{"compound": "Lu3ScO6", "space_group": "R-3", "method": "HSE", "theoretical smallest direct band-gap energy Eg,dir [eV]": 6.11}
{"compound": "OsPd12Pt12Cu7", "space_group": "Pm-3m", "method": "revTPSS", "formation energy per atom [eV atom⁻¹]": -0.1}
{"compound": "Y2AlSiSe4", "space_group": "P-3m1", "method": "HSE", "formation energy per atom [eV atom⁻¹]": -1.5}
{"compound": "KSc5Hf2Se12", "space_group": "C2/m", "method": "r2SCAN+rVV10", "formation energy per atom [eV atom⁻¹]": -1.8}
{"compound": "BaZn2Sb2", "space_group": "Pnma", "method": "r2SCAN+rVV10", "formation energy per atom [eV atom⁻¹]": -0.7}
{"compound": "BaSnTe2", "space_group": "R-3m", "method": "r2SCAN+rVV10", "modulus of elasticity in shear [GPa]": 21, "Young modulus [GPa]": 53}
{"compound": "K2Cu2HfTe4", "space_group": "C222", "method": "r²SCAN", "ρ [g cm⁻³]": 5.39, "decomposition energy (negative if stable) [meV per atom]": -2, "E_coh [eV atom⁻¹]": 3.62}
{"compound": "Sr3FeGaO6", "space_group": "Cmmm", "method": "r2SCAN+U", "incompressibility [GPa]": 124}